Compound  Space group  Method  Result
technetium dibromide  C2/m, no. 12  r²SCAN+rVV10  theoretical bandgap 0.8 eV
BaGeP  P2$_{1}$/m, no. 11  r²SCAN+rVV10  compression modulus 37 GPa